DFT results

harmonic transition-state theory on RPBE//rev-vdW-DF2 run on dissociation of adsorbed CHNH2 into adsorbed NH2 and CH on Si-terminated ZrSi2(021) (lattice parameters c < a < b) finished: log10 of the forward rate constant in s⁻¹ at 200 °C = -1.1, log10 of the forward rate constant in s⁻¹ at 300 °C = 1.4, log10 of the forward rate constant in s⁻¹ at 400 °C = 3.2, log10 of the reverse rate coefficient in s⁻¹ per surface site at 300 °C, for unit coverages of the reacting species = -11.9
detailed balance with unit sticking on r2SCAN+rVV10//rev-vdW-DF2 run on AlH2(hfac) adsorbed on Rh(111), hfac: hexafluoroacetylacetonate (remark: the same calculation in rev-vdW-DF2 missed its lab check on binding energies; some starts fell apart, so it may be short-lived; the slab's lower magnetic state isn't used) finished: log10 k_des (s⁻¹) at 200 °C = -22.2, log10 k_des (s⁻¹) at 300 °C = -15.0, log10 k_des (s⁻¹) at 400 °C = -9.9
optB88-vdW//rev-vdW-DF2 run on dissociation of cyclo[CH(SiCl)CHCHCHCH]* into cyclo[CH(Si)CHCHCHCH]* and Cl* on the Ru/Si-terminated (110) slab of CsCl-type RuSi (remark: the same calculation in rev-vdW-DF2 missed its lab check) finished: activation energy (E_a) relative to the adsorbed reactant state = 0.95 eV
rev-vdW-DF2 run on Ti(N(CH3)2)2(HCl)NCl adsorbed on N/Ti-terminated TiN(100) (remark: this method missed its lab check) finished: formation energy (reference states: Ti(s), CH4(g), NH3(g), HCl(g), H2(g)) = -2.01 eV
PBEsol on HSE06 geometries run on InGaZnO4 (space group P2/m), Tc on Ga's site, Ga and Zn ordered in rows, charge +2, spin 1, about Cs symmetry finished: total net spin on gallium atoms = 0.01 electrons, total net spin on indium atoms = 0.02 electrons, total net spin on oxygen atoms = 0.61 electrons, total net spin on technetium atoms = 1.34 electrons, total net spin on zinc atoms = 0.02 electrons
PBEsol run on RuAl (space group Pm-3m), randomly placed Al vacancies, 2.8 per 100 lattice sites, or 6% of the Al sites finished: atomic RMSD from ideal lattice sites = 0.08 Å, largest principal strain against the perfect crystal at equal volume (in any cell, uncertain by up to 2 points) = 0.1 %
binary-encounter-Bethe (BEB) theory on Hartree-Fock orbitals with an ωB97M-V threshold run on gaseous GaBr3(CO), name: tribromo(carbonyl)gallium (remark: not checked against measurements) finished: maximum of the total ionization cross section σ_ion(E) for electron collisions = 16.2 Å², peak position of the electron-impact ionization cross section = 69 eV
rev-vdW-DF2//r2SCAN+rVV10 run on Ru (0001), bare, WF6 adsorbed, 1.01 nm² supercell (remark: this method missed its lab check on desorption) finished: energy change on adsorption of the intact molecule (negative if bound) = -0.62 eV